crystal, system, method, remark, average absolute nuclear quadrupole coupling constant C_Q of ¹¹⁵In across all sites [MHz], site-averaged magnitude of the ¹¹⁵In NMR quadrupolar coupling C_Q (17 sites with 5 O in the first coordination shell) [MHz], site-averaged magnitude of the ¹¹⁵In NMR quadrupolar coupling C_Q (17 sites with 6 O in the first coordination shell) [MHz]
amorphous In-Zn mixed oxide with a molar In-to-Zn ratio of 1:1, "36 In atoms, melt-quench model no. 2, without defects", r²SCAN with semicore states, "such values missed their lab check, which had only other elements; a learned potential made the glass", 220, 232, 200